vdW-DF3-opt2 run on Mg3 Y1 (Pm-3m), neutral Y-on-Mg antisite defect, supercell size: 32 atoms, chemical potential limit: Y-rich (remark: doubtful: it includes the strain energy of another functional's geometry) finished: E_f = 0.19 eV
DFT (PBEsol) run on K3 O9 Ta2 Ti1 (P-3m1), neutral Ta vacancy defect, 30 atoms per supercell, pure elements as reference (remark: doubtful: the cell, or its vacuum, may be too small for this result) finished: E_f = 17.65 eV
HSE06+D3(BJ) run on Se4 Ti1 Zr1 (C2/m), neutral Se vacancy defect (next to 2 Ti and 1 Zr), 36 atoms per supercell, pure elements as reference (remark: doubtful: it includes the strain energy of another functional's geometry) finished: E_f = 2.83 eV
GAM run on Cu2Ti3O8 (C2/m), neutral Ti vacancy (site 1 of 2), 26-atom cell, from the pure elements (remark: not the ground state; doubtful: it includes the strain energy of another functional's geometry) finished: E_f = 10.47 eV
hybrid DFT (HSE06) run on Al4 As1 P2 Sb1 (I-4), neutral As-on-Sb antisite defect, 40 atoms per supercell, pure elements as reference (remark: doubtful: it includes the strain energy of another functional's geometry) finished: E_f = -0.86 eV
hybrid DFT (HSE06) run on Cr3 Ga1 V4 (P4/mmm), neutral Cr vacancy defect (site 1 of 3), 32 atoms per supercell, pure elements as reference (remark: doubtful: it includes the strain energy of another functional's geometry) finished: E_f = 2.09 eV
DFT (r2SCAN) run on Ir1 Ru1 Y4 (C2/c), neutral Y vacancy defect (12-fold site), 24 atoms per supercell, pure elements as reference finished: E_f = 2.36 eV
DFT (PBEsol) run on In1 N8 Sc6 Y1 (P4/mmm), neutral Sc vacancy defect (site 2 of 3), 32 atoms per supercell, pure elements as reference (remark: doubtful) finished: E_f = 9.45 eV